Q: What does r²SCAN on r²SCAN+rVV10 geometries give for an unsupported (001) nanosheet comprising 6 cationic layers of m-HfO₂ (P21/c) (dopants in the second cation layer: 2 Lu for Hf and 1 O vacancy in a bare 2×1 cell of 53 Å²) (remark: the same calculation in r2SCAN+rVV10 missed its lab check; includes a move of the O vacancy to the surface)?
A: The Lu segregation energy relative to the film center, negative when favorable is -0.464 eV per Lu.

Task: estimate the LDA on r²SCAN+rVV10 geometries result for an isolated AlN(0001) slab of 7 cation planes built from the P6_3mc wurtzite phase (2×2 cell of 33 Å², terminated by 3 OH⁻ (positive face) and 3 H⁺ (negative face), with 1 Al replaced by Lu in the surface cation layer at the positive face) (remark: the same calculation in r2SCAN+rVV10 missed its lab check; includes a lasting rearrangement of the host).
Answer: Lu segregation energy relative to the film center, negative when favorable -2.718 eV per Lu